Computed values

[harmonic transition-state theory on r2SCAN+rVV10//rev-vdW-DF2] the reaction Mo(N(CH3)2)2* + H* → Mo(N(CH3)2)* + HN(CH3)2* on Mo(321) (remark: the same calculation in rev-vdW-DF2 missed its lab check on barriers; the saddle is only one stage's, and another may be higher; DFT didn't follow the whole path): common logarithm of the rate constant of the forward reaction in s⁻¹ per site, at 200 °C and unit coverages = -5.9, common logarithm of the rate constant of the forward reaction in s⁻¹ per site, at 300 °C and unit coverages = -2.5, common logarithm of the rate constant of the forward reaction in s⁻¹ per site, at 400 °C and unit coverages = -0.2, log10 of the site-normalized backward rate constant in s⁻¹ at unit coverages, 300 °C = 5.8
[DD-PBE0 on HSE06 geometries] rutile GeO2 (space group P42/mnm), vacancy of Ge next to interstitial H, charge -2, spin 1/2, about Cs symmetry: total spin population on the Ge atoms = -0.02 electrons, total spin population on the H atoms = 0.00 electrons, total spin population on the O atoms = 1.02 electrons
[HSE06] IrIn2 (space group Fddd, No. 70), r2SCAN-optimized geometry with lattice parameters a < b < c: ballistic conductance per unit area across the (001) plane = 0.494 ×10¹⁵ S/m², ballistic conductance per unit area across the (100) plane = 0.590 ×10¹⁵ S/m², ballistic conductance per unit area across the (010) plane = 0.473 ×10¹⁵ S/m², ballistic conductance per unit area across the (110) plane = 0.552 ×10¹⁵ S/m², ballistic conductance per unit area across the (101) plane = 0.582 ×10¹⁵ S/m², ballistic conductance per unit area across the (011) plane = 0.479 ×10¹⁵ S/m²
[r2SCAN+rVV10] a-ZrO2, one He atom, transition-state structure in the ring of 4 Zr and 4 O forming one cell's limiting constriction, whose centre lies 1.54 Å from the nearest atom of the undistorted network, shortest contact 1.93 Å from guest He to host O (remark: a learned potential made the glass; bonds of the glass change): Bader topological charge of He = -0.06 e, maximum host-atom displacement = 0.43 Å, strain energy of the glass network = 0.64 eV
[r2SCAN ΔSCF] beta-Ga2O3 (space group C2/m), C on O's site next to F on O's site, charge +1, on the O site with 3 Ga at 1.84 to 1.94 Å, atom: F with 3 Ga at 1.91 to 2.26 Å, part of the defect (remark: such values missed their lab check, which had only other elements): F 1s XPS chemical shift vs. F on the O site (q = +1) = -0.19 eV, initial-state component of the F 1s XPS chemical shift, referenced to fluorine substituting for oxygen in the +1 charge state = -0.15 eV, final-state contribution to the F 1s core-level shift relative to F on the O site in charge state +1 = -0.04 eV
[r2SCAN+rVV10 with HSE06 band edges] sphalerite ZnTe, point defect C_Te, at the chemical-potential limit giving the lowest formation energy, Δμ(C) = 0 eV, Δμ(Te) = -1.07 eV (elemental references) (remark: not checked against measurements): E_form at the VBM (q = 0) = 4.66 eV, E_form at the VBM (q = -1) = 4.84 eV, E_form at the VBM (q = -2) = 5.24 eV, midgap formation energy = 2.91 eV
[HSE06] α-quartz SiO2, point defect Cd_Si, overall spin moment 4 μB when the defect charge is +2, 3 μB when it is +1, metastable arrangement when it is +1 (remark: the same atoms are lower as another defect; the spin is unsure): (2+/+) level relative to the valence band maximum = 0.14 eV, (2+/+) level's depth below the conduction band minimum = 7.68 eV
[r2SCAN+rVV10] lone Mg atom on free-standing graphene with a N–O alternately co-doped double vacancy (4 rim atoms substituted), at the relaxed adatom position: electrons lost by Mg according to Bader charge analysis = 1.74 e, local magnetic moment on the Mg atom from Hirshfeld partitioning = 0.00 Bohr magnetons, total spin moment M_tot = 0 Bohr magnetons, shortest Mg-N distance = 1.93 Å, shortest Mg-O distance = 1.94 Å
[PBE0-D3(BJ)] gas-phase reaction LaCp3(OH2) → LaCp3 + H2O: d(La-O) to the leaving ligand in the reactant = 2.655 Å, total Wiberg-Mayer bond order to the leaving ligand = 0.26, relaxed bond force constant k_relaxed for the bond that dissociates = 45 N/m, QTAIM charge of the leaving ligand in the reactant = 0.01 e, De (frozen fragment geometries) = 62 kJ/mol
[r2SCAN-D4//ωB97X-D3(BJ)] gaseous Ti(NMe2)2(OH)⁻, singlet, anion of: bis(dimethylamido)(hydroxo)titanium (remark: a ground state's spin is unsure): ΔE_elec(triplet − singlet) = 0.03 eV
[harmonic transition-state theory on RPBE//rev-vdW-DF2] the reaction CH3Cl* → CH3* + Cl* on Si-terminated C54-TiSi2(111) (remark: the reactant is unbound in this method, so this means little): log10 k_fwd (s⁻¹) at 200 °C = 3.8, log10 k_fwd (s⁻¹) at 300 °C = 5.4, log10 k_fwd (s⁻¹) at 400 °C = 6.5
[rev-vdW-DF2] the reaction CCHCHC(C)O* → CCHCHCC* + O* on Ir(211) (remark: the barrier may be far too high, as the path may not begin at the reactant's lowest pose): stretched C-O bond length in the TS geometry (bond breaking) = 1.96 Å, imaginary frequency of the transition state (magnitude, rigid slab) = 379 1/cm, net QTAIM charge on the adsorbate in the transition state = -1.27 e, ΔZPE‡ (forward) = -0.05 eV
[ωB97M-V//ωB97X-D3(BJ)] gas-phase silylation Cu(P(CH3)3)(acac) + SiH4 → Cu(P(CH3)3)(SiH3) + Hacac, Hacac: acetylacetone (enol), acac: acetylacetonate (remark: not checked against measurements): enthalpic barrier at 298 K from infinitely separated reactants along the singlet reaction path = 115.2 kJ/mol
[HSE06] diamond cubic Si, H_i–Fe_i, overall spin moment 3 μB when the defect charge is +2, 2 μB when it is +1, metastable arrangement when it is +2 (remark: such values missed their lab check): reorganisation energy λ for q = +2, starting at the q = +1 equilibrium geometry = 0.20 eV, dimensionless Huang–Rhys coupling constant S for the defect relaxing in charge state +2 from its charge +1 geometry = 11, effective phonon energy at charge +2, +2/+1 configuration coordinate = 19 meV, reorganisation energy λ for q = +1, starting at the q = +2 equilibrium geometry = 0.23 eV, dimensionless Huang–Rhys coupling constant S for the defect relaxing in charge state +1 from its charge +2 geometry = 8.6, effective phonon energy at charge +1, +2/+1 configuration coordinate = 27 meV
[PBE0-D3(BJ)//ωB97X-D3(BJ)] gaseous Ir(Me-amd)(C2H4), name: (N,N'-dimethylacetamidinato)(ethylene)iridium (remark: not checked against measurements): VIE = 6.32 eV, first adiabatic ionization energy = 6.12 eV, adiabatic electron affinity Eea = 0.89 eV, E(neutral) − E(anion) at the anion's equilibrium geometry = 1.47 eV
[r2SCAN + dilute-defect thermodynamics] PdAl (space group P213), Pd vacancy (remark: not checked against measurements): low-T effective defect formation energy, E_f^eff, for the on-stoichiometry crystal = 1.64 eV
[HSE06] ordered Hf0.5Zr0.5O2 (space group Pc, No. 7), point defect Ti_Hf, polar orthorhombic phase, Hf and Zr in alternate (001) planes, charge +1, spin 1/2, about C1 symmetry, nucleus: Zr with 7 O at 2.03 to 2.29 Å, 2.29 Å from the atom with the most spin (remark: hardly checked against measurements for such a metal; a lower, rearranged state exists; the isotropic part is numerically unsure by about 3 MHz; the isotropic part lacks core polarization): isotropic hyperfine parameter a for zirconium-91 = 4.19 MHz
[r2SCAN with semicore states] amorphous In-Ga-Zn oxide (In:Ga:Zn = 2:2:1), O atom (bonded to 3 In and 1 Ga at 1.87 to 2.41 Å), defect-free, quenched sample 8 (remark: such values missed their lab check; a learned potential made the glass): NQCC C_Q for ¹⁷O = 2.41 MHz
[r2SCAN] amorphous oxide of Ga and Zn in the atomic ratio 5:1, Ga atom (neighbours O at 1.76, 1.84 and 1.86 Å; H at 1.62 Å; nearest metal Ga at 2.95 Å; 1.62 Å from the defect) at an O vacancy holding one H (charge +1; as H on metal; the missing O was bonded to 3 Ga; nearest metals Ga at 1.7 Å, Ga at 1.8 Å, Ga at 2.2 Å, Ga at 3.5 Å and Ga at 3.5 Å) (remark: such values missed their lab check; a learned potential made the glass): ⁷¹Ga NMR quadrupolar coupling parameter C_Q = -25.9 MHz, EFG tensor asymmetry = 0.39
[PBE0-D3(BJ)] gas-phase reaction Rh(thd)3 → Rh(thd)2 + thd, thd: 2,2,6,6-tetramethyl-3,5-heptanedionato: d(Rh-O) to the leaving ligand in the reactant = 1.983 Å, total Wiberg-Mayer bond order to the leaving ligand = 0.84, QTAIM charge of the leaving ligand in the reactant = -0.51 e, De (frozen fragment geometries) = 465 kJ/mol
[transition-state theory on ωB97M-V//PBE0-D3(BJ) with Lindemann falloff] the gas-phase reaction Al(iPr-amd)I2 → Al(CH3)I2 + CH3CH(CH3)NCNCH(CH3)CH3, iPr-amd: N,N'-diisopropylacetamidinate (remark: this method missed its lab check on main-group rates; the saddle lies below the separated products; a bond opens before this saddle, over an unknown barrier): log10 of the upper-bound rate coefficient in s⁻¹ (300 °C, 100 Pa N2 buffer gas) = -10.1
[HSE06 on r2SCAN geometries] amorphous In-Ga oxide (In:Ga = 1:1), In atom (neighbours O at 2.01, 2.11, 2.12, 2.20 and 2.57 Å; H at 2.21 Å; nearest metal In at 3.36 Å; 2.21 Å from the defect) at an O vacancy holding two H (charge +1; as H2; the missing O was bonded to 3 Ga; nearest metals Ga at 1.8 Å, Ga at 2.2 Å, Ga at 2.3 Å, Ga at 3.3 Å and In at 3.4 Å) (remark: a learned potential made the glass; it may ionize in a larger cell; this form is never the stable one in HSE06): s-projected atomic spin population (PAW sphere) = 0.047 electrons, α minus β p-electron population in the atom's PAW sphere = 0.032 electrons, local d spin magnetization in the PAW sphere = 0.009 electrons
[r2SCAN-D4/SMD//B3LYP-D4] the aqueous cleavage of the Si-Ge bond of SiH(GeH3)F-GeH3 (a cluster model of SiGe) by HF, 3 further explicit waters, etchant at 1 mol/L, associative path (remark: this method missed its lab check; ωB97M-V's barriers for Ge and SiGe are far above those from measured etch rates): overall free-energy barrier ΔG‡ (25 °C, largest climb from the reactants or any earlier minimum) = 81.2 kJ/mol, log10 of the pseudo-first-order Eyring rate constant per bond in s⁻¹ at 25 °C and 1 mol/L etchant = -1.4
[PBEsol] the (212) twin boundary in C11b MoSi2 (remark: not checked against measurements): excess energy of the grain boundary per unit area = 2.070 J/m²